compound & space group & case & method & remark & result \\
\hline
AlN & P6_3mc, #186 & ordered alloy with manganese at a site fraction x = 1/8 on the aluminum sublattice, wurtzite, charge-neutral Al7MnN8 supercell, space group P3m1, (10-10)[-12-10] shear, other stress components relaxed & DFT-PBEsol & - & true shear stress (at 1.4% shear strain) 1.19 GPa; true shear stress (at 3.5% shear strain) 2.96 GPa; true shear stress (at 7% shear strain) 5.88 GPa; true shear stress (at 10.5% shear strain) 8.64 GPa; true shear stress (at 14% shear strain) 10.9 GPa; true shear stress (at 17.5% shear strain) 12.4 GPa \\
an extra Co atom in amorphous GeSe2 & - & charge +2, Fermi level at mid-gap, mean over cells' lowest sites & DD-PBE0 on r2SCAN geometries & not checked against measurements; a learned potential made the glass; the guest binds to a flaw of the glass in some cells & solution energy (against a free Co atom) -3.32 eV \\
CCHC on Rh(111) with 13.9 preadsorbed O atoms per nm² & - & A = 1.01 nm² & rev-vdW-DF2 & the surface itself rearranges; the layer rearranges into a higher form than its reference, and a lower one may exist; an adsorbed state may be short-lived & shortest bond from adsorbate C to surface Rh 1.89 Å; C-C bond length within the adsorbate 1.40 Å; C-H bond length within the adsorbate 1.09 Å \\
the aqueous half-reaction [MoOF5]⁻ + H⁺ + e⁻ ⇌ [MoF5(OH)]⁻ & - & - & ωB97M-V/C-PCM//B3LYP-D4 with no outer waters & the same calculation in ωB97M-V/SMD missed its lab check & standard reduction potential vs SHE 0.26 V \\
one strontium atom on an unsupported 1H-MoS2 monolayer with two neighbouring sulfur vacancies on the upper side & - & - & rev-vdW-DF2 on r2SCAN+rVV10 geometries & the same calculation in r2SCAN+rVV10 missed its lab check & binding energy (at its deepest site, against the free atom, positive if bound) 3.81 eV; energy relative to the free atom (at the transition state for passing through) 4.03 eV; energy relative to an adatom on the pristine sheet (at its deepest site) -2.63 eV; energy relative to an adatom on the pristine sheet (at the transition state for passing through) 5.21 eV \\
orthorhombic Pca2_1 Hf0.5Zr0.5O2 with Gd and Si on 12.5% and 6.25% of the cation sites and compensating V_O on 3.12% of the O sites & - & σ = 0, Hf13Zr13Gd4Si2O62 SQS (one configuration), homogeneous P reversal through Pbcm, O anions traversing the metal planes & DFT-PBEsol & not checked against measurements; a more distorted form of the stress-free polar phase is lower & switching barrier 168.0 meV per formula unit; energy of the reversed state relative to the start, with the dopants left in place 30.7 meV per formula unit; spontaneous polarization (half the charge switched along c) 71.4 μC/cm² \\
the aqueous cleavage of the Si-H bond of Si(AsH2)(SiH3)(OH)-H (a cluster model of silicon with arsenic) by water & - & 3 further explicit waters, in pure water, associative path & r2SCAN-D4/SMD//B3LYP-D4 & this method missed its lab check & Gibbs energy barrier at 25 °C (largest rise from the reactants or any minimum reached first) 81.9 kJ/mol; log10 of the Eyring rate per bond in s⁻¹ (25 °C, in pure water) -1.6 \\
cubic MgO (110) slab model (rock salt, Fm-3m, 10 cation layers, no substrate) & - & 2×2 slab, +2 O (as peroxide) per surface per 50 Å² cell & r2SCAN+rVV10 & not checked against measurements & mean cation Bader charge in cation layer 1 (counted from the surface, mean of both faces) 1.66 e; mean cation Bader charge in cation layer 2 (counted from the surface, mean of both faces) 1.67 e; mean cation Bader charge in cation layer 3 (counted from the surface, mean of both faces) 1.67 e; mean cation Bader charge in cation layer 4 (counted from the surface, mean of both faces) 1.67 e; mean cation Bader charge in cation layer 5 (counted from the surface, mean of both faces) 1.67 e \\
HCHO(ads) → CH2(ads) + O(ads) on Al3Sc(111) with mixed Al/Sc termination & - & - & rev-vdW-DF2 & - & C-O distance in the transition state (breaking bond) 1.88 Å; magnitude of the transition state's imaginary frequency (rigid slab) 571 cm-1; net Bader charge on the adsorbate in the transition state -1.94 e; zero-point correction to the forward barrier -0.08 eV \\
gaseous HfF3(NMe2) & - & name: (dimethylamido)trifluorohafnium & B2GP-PLYP-D3(BJ)//ωB97X-D3(BJ) & not checked against measurements & vertical ionization energy 9.13 eV; adiabatic electron affinity 0.06 eV; anion vertical detachment energy 1.60 eV \\
underdense amorphous InGaZnO4 of density 5.53 g/cm³ & - & H atom (neighbours Ga at 1.58 Å (which has 3 O); nearest O at 2.50 and 2.59 Å) at an O vacancy holding one H (charge -1; as H on metal; the missing O was bonded to 1 In, 2 Ga and 1 Zn; nearest metals Ga at 1.8 Å, In at 2.5 Å, Ga at 2.5 Å, Zn at 2.7 Å and Zn at 2.9 Å) & DFT-r2SCAN & such values missed their lab check, which had only other elements; a learned potential made the glass; it may ionize in a larger cell; metals trap two of the electrons, and in HSE06 such forms are almost never as stable as charge +1; includes a lasting rearrangement of the glass & quadrupole coupling C_Q of ²H 0.070 MHz; field-gradient asymmetry η 0.18 \\
clean Si0.25Ge0.75(001)-2×1 & - & band of the antisymmetric Ge-H stretch of GeH3 bonded to Si (one mode per cell) at the reacting site after the step GeH4(g) → GeH3* + H* (at the two atoms of one dimer (bare Si and bare Si)), simulation cell of 2.5 nm² & DFT-PBEsol & not checked against measurements; the product may have lower forms & infrared intensity (per cell, field normal to the surface) 0.4 km/mol \\
gas-phase dissociative electron attachment e⁻ + AlMe2(SiCl3) → AlMe(SiCl3) + CH3⁻ & - & - & B2GP-PLYP-D3(BJ)//ωB97X-D3(BJ) & not checked against measurements & thermochemical threshold energy at 0 K 3.43 eV \\
the gas-phase dissociative ionization e⁻ + FeCl(CO)3 → FeCl(CO)2⁺ + CO + 2 e⁻ & - & - & ωB97M-V//ωB97X-D3(BJ) & not checked against measurements; far from the other functionals; a ground state's spin is unsure & thermochemical threshold energy at 0 K 8.20 eV \\
the gas-phase dissociative electron attachment e⁻ + CFClBrI → CFBrI + Cl⁻ & - & - & r2SCAN-D4//ωB97X-D3(BJ) & not checked against measurements & thermochemical threshold energy at 0 K -0.59 eV \\
reaction (EtCp)* → cyclo[C(CHCH3)CHCHCHCH]* + H* on Si-terminated CoSi2(111) & - & - & harmonic transition-state theory on rev-vdW-DF2 & this method missed its lab check on barriers; the barrier may be too low, as DFT didn't follow the whole path & log10 of the forward rate constant in s⁻¹ (200 °C) 4.2; log10 of the forward rate constant in s⁻¹ (300 °C) 5.7; log10 of the forward rate constant in s⁻¹ (400 °C) 6.7; log10 of the backward rate constant in s⁻¹ (300 °C, per site at unit coverages) 4.6 \\
Pt & Fm-3m & interstitial C, most stable site, C next to 4 Pt, C taken from CH4 with release of H2 & PBEsol on rescaled r2SCAN geometries & the same calculation in r2SCAN missed its lab check on heats of solution; run without spin, though r2SCAN would give the crystal moments & solution energy (without zero-point energy) 3.20 eV; solution energy (with zero-point energy from r2SCAN) 2.67 eV \\
loss of a C atom from CCCCC* to the Ni/Si-terminated NiSi(111) surface, leaving CCCC* + C* & - & - & r2SCAN+rVV10//rev-vdW-DF2 & not checked against measurements; the surface itself rearranges & reaction energy (each species adsorbed separately) -0.39 eV \\
gas-phase reaction BMe2F → BMe2 + F & - & - & a collision-limit estimate on CCSD(T)//PBE0-D3(BJ) & not checked against measurements & log10 of an upper bound on the high-pressure rate constant in s⁻¹ (200 °C) -60.4; log10 of an upper bound on the high-pressure rate constant in s⁻¹ (300 °C) -46.7; log10 of an upper bound on the high-pressure rate constant in s⁻¹ (400 °C) -37.1 \\
hydroxylated bixbyite In2O3(111) with 3.4 bridging OH/nm² & - & reaction O-H* + O-GaMe2* → (O)2GaMe* + CH4 (later ligand exchange; following O-H* + GaMe3 → O-GaMe2* + CH4; the grafted Ga is bonded to one O and one OH of the surface), surface supercell of 1.78 nm² & transition-state theory on HSE06-D3(BJ)//r2SCAN+rVV10 & r2SCAN+rVV10 missed its lab check on barriers; a lower path may exist; may be largely strain & log10 of the rate constant of crossing the barrier in s⁻¹ (100 °C) -7.6; log10 of the rate constant of crossing the barrier in s⁻¹ (200 °C) -3.3; log10 of the rate constant of crossing the barrier in s⁻¹ (300 °C) -0.5; log10 of the rate constant of crossing the barrier in s⁻¹ (400 °C) 1.5 \\
gas-phase dissociative ionization e⁻ + In(allyl)Me2 → In(allyl)Me + CH3⁺ + 2 e⁻ & - & - & CCSD(T)//ωB97X-D3(BJ) & not checked against measurements & thermochemical threshold energy at 0 K 12.47 eV \\
reaction GaF2(OH)(g) + e⁻ → GaF(OH)⁺(g) + F⁻(g) + e⁻ & - & - & ωB97M-V//ωB97X-D3(BJ) & not checked against measurements & thermochemical threshold energy at 0 K 10.33 eV \\
W(110) (clean surface) & - & tris(dimethylamino)silane adsorbed on a full inhibitor layer of aniline (bound by aniline → C6H6N* + ½ H2; 2.0 per nm²), supercell area of 1.48 nm² & r2SCAN+rVV10 & its electronic state is in doubt & shortest distance from the molecule's Si to an inhibitor's H 2.75 Å; height of the precursor's Si above the undisturbed layer's top heavy atom 2.0 Å; net Bader charge of the adsorbed molecule -0.04 e \\
Si* on Ru(0001) & - & - & optB88-vdW//rev-vdW-DF2 & the same calculation in rev-vdW-DF2 missed its lab check & formation energy (against SiH4(g) and H2(g)) -1.13 eV \\